- BaPdSnSi<sub>2</sub> (#107): optB88-vdW atomic volume 23 Å3/atom